Computed values

According to LAK, B1 GeC (remark: doubtful: it includes the strain energy of another functional's geometry) has an E_form of 1.39 eV/atom.
According to HSEsol, InGaAlAs3 in P3m1 (in the InGaAlP3 lattice) has a calculated minimum direct band gap of 1.482 eV.
According to r²SCAN, a nanosheet of CrOCl has a valence band maximum below the vacuum level of 6.47 eV.
At the GGA-PBEsol level, ScGaAl2N4 in P3m1 (-0.5% biaxial strain parallel to (0001)) shows a hole effective mass (harmonic mean over directions) of 0.818 m0, a strain energy E_s of 0.665 meV atom⁻¹ and an avg. in-plane stress (+ = tension) of -1.745 GPa.
At the r2SCAN+D3(BJ) level, Ga4Se3S in P3m1 (+1% biaxial strain in the (0001) plane) shows a calculated bandgap energy of 1.12 eV.
According to PET-OMat-S (machine-learned potential), ZnVCrO4 in Imma has a B_0 of 166 GPa.
According to GGA-PBEsol, Cd3ZnS4 in Pm (-1% biaxial strain in the (001) plane) has a calculated bandgap energy of 1.11 eV.
According to revPBE, KTlAl2F8 in Cmmm (+2% biaxial strain parallel to (001)) has an average electron effective mass of 0.80 m0.
At the PET-OMAD-S (machine-learned potential) level, W4Mo in R-3m shows an E_form of 0.00 eV/atom.
At the PBEsol+D3(BJ) level, In3GaP4 in P-43m shows an E_form of -0.18 eV/atom.
At the GGA-PBE level, In3Al2As3Bi2 in R3m shows a crystallographic density D_x of 5.583 g/cc, an average nearest-neighbor distance of 2.657 Å, a length of lattice vector a of 4.431 Å, a length of lattice vector c of 54.65 Å and a mean bond length between the Bi site and its 4 nearest neighbours of 2.815 Å.
At the r²SCAN level, ZnHgSeTe in Pmm2 (+0.5% biaxial strain in the (100) plane) (remark: doubtful: the gap is so narrow that the bands may be crossed or inverted) shows a calculated minimum direct band gap of 0.031 eV.
At the rev-vdW-DF2 level, Co4Al3Fe in P4/mmm (+3% biaxial strain parallel to (100)) shows a maximum site-projected spin moment of 2.786 Bohr magnetons.
At the GGA-PBE level, LiCd7 in P-6m2 shows an electronic density of states near the Fermi level (within about 0.2 eV) of 0.281 states/eV per atom.
According to r²SCAN, C54 TiSi2 in Fddd has an electronic density of states near the Fermi level (within about 0.2 eV) of 0.340 states/eV per atom.
At the r2SCAN+rVV10 level, Cu2Sb in P4/nmm shows an electronic density of states near the Fermi level (within about 0.2 eV) of 0.270 states/eV per atom.
According to PET-OMat-S (machine-learned potential), Ba3ZrTi2O9 in P4mm (+2.4% uniaxial strain parallel to [100]) has a volume of 14.1 Å3/atom.
According to GGA-PBE, Ir2CoSn7 in I4/mmm has a maximum site-projected spin moment of 0.000 Bohr magnetons.
According to GFN1-xTB (tight binding), Ti2CN in Pmm2 (under biaxial strain of +2.4% in the (100) plane, other dimensions fixed) has a strain energy E_s of 17.54 meV atom⁻¹ and an avg. in-plane stress (+ = tension) of 10.70 GPa.
At the PBE+U level, Mg2Fe9ZnO16 in C222 shows an E_form of -1.91 eV/atom.
According to GGA-PBEsol, Ti4VCN4 in Immm (under biaxial strain of -1.5% in the (001) plane, other dimensions fixed) has an electronic density of states near the Fermi level (within about 0.2 eV) of 0.423 states/eV per atom, a strain energy E_s of 10.15 meV atom⁻¹ and an avg. in-plane stress (+ = tension) of -12.00 GPa.
At the rVV10 level, TaSiC2 in P-4m2 (in the VSiC2 lattice) shows a N(E_F) of 0.491 states/eV per atom and a mean Fermi speed of 4.333 10⁵ m/s.
According to GGA-PBEsol, GdGa3O6 in Cm has an E_form of -2.28 eV/atom.
At the GGA-PBE level, Sc2Ni2Sn in P4/mbm shows an E_form of -0.61 eV/atom.